Calculated properties

When As₂O₂Cl₆ (C2/m) is calculated with r²SCAN+D4, the energy of formation is -0.81 eV/atom.
When CuFeCl₆ (R3) is calculated with r²SCAN+U, the energy of formation is -0.78 eV/atom.
We ran HSE06 on Sr2LuTa3O11 (P63/m) and found that its energy of formation is -3.19 eV/atom.
When BeGa₂Se₄ (I4̄) is calculated with rev-vdW-DF2, the energy of formation is -0.65 eV/atom.
We ran HSE06 on rhombohedral LaAlO3 (R-3c) and found that its energy of formation is -3.44 eV/atom. Measurements on it find a formation enthalpy of -1801.6 kJ/mol (perovskite, 298 K).
When Ra₃Ba₂Zr₃O₁₁ (P4/mmm) is calculated with PBEsol, the energy of formation is -3.17 eV/atom.
When LuV₂Si₂C (P4/mmm) is calculated with r2SCAN, the energy of formation is -0.62 eV/atom.
We ran HSE06 on TlLuF₄ (Pbcm) and found that its energy of formation is -3.40 eV/atom.
We ran r²SCAN+rVV10 on hexagonal palladium monotelluride and found that its energy of formation is -0.36 eV/atom. Experimentally, it has a formation enthalpy of -39 kJ/mol, or -0.2 eV/atom (298 K).
When LiLaAl2B6 (I4/mmm) is calculated with PBE, the energy of formation is -0.32 eV/atom.
When CsHg₂I₅ (P321) is calculated with r²SCAN+rVV10, the energy of formation is -0.70 eV/atom.
We ran r2SCAN on KCd (P6₃/mmc) and found that its energy of formation is -0.03 eV/atom.
We ran r²SCAN+rVV10 on SrMgS2 (P63mc) and found that its energy of formation is -1.91 eV/atom.
When Ba₂MnNbO₆ (I4/mmm) is calculated with r²SCAN+U, the energy of formation is -3.01 eV/atom.
We ran r²SCAN+U on Na₃Mn₂O₅ (P1) and found that its energy of formation is -1.93 eV/atom.
We ran r²SCAN+rVV10 on hexagonal GST and found that its energy of formation is -0.09 eV/atom. When it is measured, the formation enthalpy is -96.16 kJ/mol (layered tetradymite-like, 298 K, silver-saturated, extrapolated from 455-505 K, EMF of galvanic cells).